When the recoil ejection of Si2HCl3 from the surface of HCl-modified Si(100) (6.8 HCl nm⁻² added to the bare p(2×2) buckled-dimer surface) (T = 0 K, supercell area 1.18 nm², one trajectory following a 23.22 eV outward normal recoil of the whole Si₂HCl₃ species, with its Si atom 3.16 Å deeper than the topmost atom and 2 Si–Si bonds to the surface) is calculated with r2SCAN molecular dynamics, the vertical displacement of Si₂HCl₃ at 9.87 fs is 0.510 angstrom, the vertical displacement of Si₂HCl₃ at 20.24 fs is 1.04 angstrom, the vertical displacement of Si₂HCl₃ at 30.69 fs is 1.54 angstrom, the vertical displacement of Si₂HCl₃ at 41.23 fs is 2.03 angstrom, the vertical displacement of Si₂HCl₃ at 51.91 fs is 2.50 angstrom and the vertical displacement of Si₂HCl₃ at 64.59 fs is 3.05 angstrom.